Simulation summary

Within PBEsol, Ti (space group Im-3m) is found to have a unit cell dimension a of 3.208 angstrom, a ρ of 4.815 g/cm^3, a mean nearest-neighbor separation of 2.778 angstrom and a smallest separation between any titanium atom and another atom of 2.778 angstrom. Experiment gives Ti (Im-3m) a = 3.33 Å (β (bcc), high-temperature phase) and a density of 4.32 g/cm³ (β, bcc, high-temperature phase, actual measurement temperature unclear). Within PBE, BaCaF2Cl2 (space group R-3m) is found to have a unit cell dimension a of 4.186 angstrom, a unit cell dimension c of 29.54 angstrom, a ρ of 3.182 g/cm^3 and a mean nearest-neighbor separation of 2.753 angstrom.